With B3LYP-D4/C-PCM with 12 explicit outer waters, we obtain for [Hg(SO₄)₂(H₂O)₄]2− in water (octahedral, singlet, ligand bound by 2 sulfuryl O; ligand, in any protonation state: sulfate) a mean bond length from Hg to the ligand's sulfuryl O of 2.369 Å, a mean bond length from Hg to water of 2.448 Å, a number of hydrogen bonds donated to the outer waters of 4 and a number of hydrogen bonds accepted from the outer waters of 10.